{"formula": "ordered Cu3In0.5Ga0.5", "sg": "P-6m2, no. 187", "case": "neutral copper vacancy (site 2 of 2), 24-atom supercell", "xc": "r²SCAN", "average outward movement of the atoms coordinating the defect site [Å]": -0.019, "maximum displacement of a host atom from its unrelaxed position [Å]": 0.204}
{"formula": "Mn3Ge", "sg": "P6_3/mmc, no. 194", "case": "silver substituting for germanium, x_Ag = 16.7%", "xc": "r²SCAN", "DOS near EF (about ±0.4 eV) [states/eV per atom]": 0.740, "spin polarization near the Fermi level [%]": -43.98, "net spin magnetization integrated over the cell [μB]": 66.3, "largest on-site spin moment [μB]": 3.827}
{"formula": "Co3Pt2Ni4", "sg": "C2/m", "case": "(100) surface, 11.4 Å film", "xc": "PBEsol", "work function Φ [eV]": 4.79}
{"formula": "ScY4S5", "sg": "I4/mmm, no. 139", "case": "neutral sulfur vacancy (next to 1 Sc and 5 Y), 50-site supercell, all Δμ = 0 relative to the elemental phases", "xc": "MACE-MPA-0 (machine-learned potential)", "defect formation energy [eV]": 3.79}
{"formula": "honeycomb IrLi2O3", "case": "(010) facet, 12.6 Å thick film", "xc": "r2SCAN+rVV10", "ionization energy [eV]": 5.48}
{"formula": "Ti8Si2C3N3", "sg": "P-3m1", "case": "Zr substituting for Ti (next to 6 N), 12.5% Zr", "xc": "PBEsol", "DOS near EF (about ±0.4 eV) [states/eV per atom]": 0.306}
{"formula": "PtCaSiGe2", "sg": "I4mm, no. 107", "case": "cadmium substituting for calcium, 1-in-5 replacement", "xc": "LDA", "DOS near EF (about ±0.4 eV) [states/eV per atom]": 0.339}
{"formula": "Au2MgBa", "case": "(11-20)-oriented slab, ≈14-Å-thick layer with the outermost Au substituted by Pd, indices in the ordered crystal's lattice basis", "xc": "PBEsol", "mean nearest-neighbor separation [Å]": 2.839, "geometric thickness (center to center of the outermost atoms) [Å]": 11.84, "shortest interatomic distance between a substituted site and the remainder of the film [Å]": 2.602}
{"formula": "Tl5Nb2S4Cl9", "sg": "Immm, no. 71", "case": "silicon substituting for thallium (6-fold site), 1-in-10 replacement", "xc": "PBEsol", "substitution energy [eV]": 2.79}
{"formula": "SnCuRhTi", "sg": "F-43m, no. 216", "case": "(110) facet, 4.4 Å thick film", "xc": "r2SCAN+SOC", "work function Φ [eV]": 4.43}
{"formula": "InSbSe", "sg": "Pm, no. 6", "case": "freestanding sheet, 4-layer", "xc": "r2SCAN+D3(BJ)", "remark": "doubtful: the gap is so narrow that the bands may be inverted", "electron band mass [mₑ]": 0.29}
{"formula": "Y2RhSi3", "sg": "P63/mmc", "xc": "PET-MAD-S 1.6 (machine-learned potential)", "heat of formation [eV per atom]": -1.01}
{"formula": "Ti3ZrHfN5", "sg": "I4mm, no. 107", "case": "neutral titanium-on-hafnium antisite, 50-atom supercell", "xc": "SG4", "DOS near EF (about ±0.4 eV) [states/eV per atom]": 0.422}
{"formula": "Co2Zr2Sc3", "sg": "C2/m, no. 12", "case": "(001) facet, 22.3 Å thick film", "xc": "BEEF-vdW", "remark": "doubtful: it includes the strain energy of another functional's geometry", "surface energy γ [J/m²]": 1.51}
{"formula": "AlPdIrZr", "sg": "F-43m, no. 216", "case": "(110) facet, 4.5 Å thick film", "xc": "r2SCAN+rVV10", "remark": "doubtful: it includes the strain energy of another functional's geometry", "surface energy γ [J/m²]": 1.79}
{"formula": "CdMg2S2Se", "sg": "Cmc2_1, no. 36", "xc": "LDA", "computed band gap [eV]": 2.10}
{"formula": "PtAgCu2", "sg": "P4/mmm", "case": "(110) surface, 3.9 Å film", "xc": "HSE06", "remark": "doubtful", "DOS near EF (about ±0.2 eV) [states/eV per atom]": 0.281}
{"formula": "AlAu3Pd4", "sg": "I4/mmm, no. 139", "case": "neutral gold-on-aluminum antisite, 32-atom supercell", "xc": "OFR2", "DOS near EF (about ±0.4 eV) [states/eV per atom]": 0.550}
{"formula": "HgZn4STe4", "sg": "Imm2", "case": "(100) surface, 4.3 Å film", "xc": "r²SCAN", "surface energy γ [J/m²]": 0.23}
{"formula": "Zn4Zr5Sc", "sg": "P4/mmm, no. 123", "case": "gallium substituting for zinc (site 1 of 2), 1-in-16 replacement", "xc": "GAM", "DOS near EF (about ±0.4 eV) [states/eV per atom]": 0.796}
{"formula": "Fe6Mn3SiGe2", "sg": "Immm, no. 71", "xc": "PBEsol+DMFT", "largest screened d-shell local moment in the paramagnetic phase [μB]": 2.770, "max. instantaneous d moment [μB]": 3.090}
{"formula": "InTlCu2S4", "sg": "I-4, no. 82", "case": "tin substituting for thallium, 1-in-4 replacement", "xc": "MACE-MPA-0 (machine-learned potential)", "substitution energy [eV]": -0.22}
{"formula": "LiOsF6", "sg": "R-3", "xc": "mBEEF", "net magnetic moment μ [μB/atom]": 0.38}
{"formula": "Bi2Sn2Ca", "sg": "Cmcm, no. 63", "case": "(001) facet, 4.6 Å thick film", "xc": "PBEsol", "mean nearest-neighbor separation [Å]": 3.086, "vertical distance between the film's topmost and bottommost nuclei [Å]": 3.922, "smallest interatomic separation [Å]": 3.004}
{"formula": "Cu2AlTeSe2", "sg": "Cm", "case": "Cl substituting for Te, 1 in 6", "xc": "LDA", "DOS near EF (about ±0.4 eV) [states/eV per atom]": 0.481}
{"formula": "In3AlB4Sb6As2", "sg": "Cm, no. 8", "xc": "rev-vdW-DF2", "DOS near EF (about ±0.4 eV) [states/eV per atom]": 0.164, "mixing enthalpy with respect to P3m1 In2B2Sb3As and P3m1 Al2B2Sb3As [meV/atom]": 8.652}
{"formula": "AlCu3Ag2", "sg": "P2/m, no. 10", "case": "(001) facet, 13.1 Å thick film", "xc": "LDA", "remark": "doubtful: it includes the strain energy of another functional's geometry", "surface energy γ [J/m²]": 1.41}
{"formula": "Zn3CdSe2Te2", "sg": "Cm, no. 8", "xc": "r²SCAN", "mean atomic volume [Å³ per atom]": 27.1}
{"formula": "CsCl-type GaCo", "case": "iridium substituting for cobalt, 1-in-16 replacement", "xc": "OFR2", "remark": "doubtful", "DOS near EF (about ±0.4 eV) [states/eV per atom]": 0.452, "spin polarization near the Fermi level [%]": 19.03, "net spin magnetization integrated over the cell [μB]": 2.49, "largest on-site spin moment [μB]": 0.703}
{"formula": "CuAgS", "sg": "Pnma, no. 62", "case": "(100) facet, 15.9 Å thick film", "xc": "r2SCAN+D3(BJ)-ATM", "surface energy γ [J/m²]": 0.86}
{"formula": "AuAgFr2Cl6", "sg": "I4/mmm, no. 139", "case": "(100) facet, 10.9 Å thick film", "xc": "r²SCAN", "ionization energy [eV]": 6.42}
{"formula": "Ba2SnGe", "sg": "Amm2", "xc": "r²SCAN", "cell length a [Å]": 4.511, "b-axis lattice constant [Å]": 5.250, "length of lattice vector c [Å]": 12.34, "D_calc [g/cm^3]": 5.297, "mean nearest-neighbor separation [Å]": 3.191, "smallest interatomic separation [Å]": 2.822}